Calculated properties

Q: What does r2SCANh give for CuAlAs2 (space group P-421m)?
A: The volume is 20 Å³/atom.